Computed values

* HfTi2ZrS8 in P2/m, neutral vacant S site (next to 2 Hf and 1 Ti), 24-atom cell: HSEsol (remark: doubtful: the moment doesn't fit the electron count, so bands are partly filled on this k-mesh) computed gap between the highest occupied and lowest unoccupied levels 0.000 eV, cell spin magnetic moment 1.248 Bohr magnetons, maximum atom-resolved spin moment 0.357 Bohr magnetons
* GeSi13 in R3m, neutral Si vacancy (site 9 of 13), 42-atom cell: HSEsol (remark: doubtful) computed gap between the highest occupied and lowest unoccupied levels 0.000 eV, cell spin magnetic moment 0.500 Bohr magnetons, maximum atom-resolved spin moment 0.110 Bohr magnetons
* Ga4Al2N3P3 in P3m1, C at the N position (site 1 of 3), 11.1% C: revPBE computed gap between the highest occupied and lowest unoccupied levels 0.000 eV
* In2GaSbAs2 in P3m1, neutral As self-interstitial, 36-atom cell: PBE+D3(BJ) computed gap between the highest occupied and lowest unoccupied levels 0.000 eV
* Sn3S2Se4 in P-3m1, P at the S position, 12.5% P: rev-vdW-DF2 (remark: doubtful: the moment doesn't fit the electron count, so bands are partly filled on this k-mesh) computed gap between the highest occupied and lowest unoccupied levels 0.000 eV
* CdZnSSe in P3m1, Bi at the Se position (next to 3 Cd and 1 Zn), 1 in 8: HSE (remark: doubtful: the step to a band edge, which was taken from another method's bands, may not hold here) computed gap between the highest occupied and lowest unoccupied levels 0.000 eV
* Bi5SbSeTe5 in P3m1: PBEsol+D3 computed gap between the highest occupied and lowest unoccupied levels 0.049 eV
* Ge3Si in C2/m, under +0.8% of biaxial strain in the (100) plane ({111} on the underlying cubic axes): GGA-PBEsol computed gap between the highest occupied and lowest unoccupied levels 0.151 eV
* Y6InAlN8 in C2/m, C at the N position (site 3 of 4), 12.5% C: GGA-PBE computed gap between the highest occupied and lowest unoccupied levels 0.000 eV
* scheelite SrWO4 in I4_1/a, N at the O position, 12.5% N: PBE0 computed gap between the highest occupied and lowest unoccupied levels 2.878 eV, cell spin magnetic moment 1 Bohr magnetons, maximum atom-resolved spin moment 0.570 Bohr magnetons
* Sn3Si4Ge7 in I-4m2, neutral vacant Ge site (site 1 of 4), 28-atom cell: DFT-LDA computed gap between the highest occupied and lowest unoccupied levels 0.000 eV
* CaAgP in P-62m, Cd at the Ag position, 1 in 9: GGA-PBEsol computed gap between the highest occupied and lowest unoccupied levels 0.000 eV